Computed values

When O_i near the a-HfO2/a-InGaZn4O7 interface (interface 2, 5.1 Å inside the a-InGaZn4O7, the 0 charge state binding to 2 Ga and 2 Zn, the -2 state to 2 Ga and 2 Zn) is calculated with DFT (r2SCAN) (remark: one site in one model; shallow levels aren't counted; the defect moves or rebonds away from this site), the thermodynamically stable charge state with E_F at the valence band maximum of amorphous InGaZn4O7 is 0.00 e and the stable charge state with the Fermi level at the conduction band minimum of a-InGaZn4O7 is -2 e.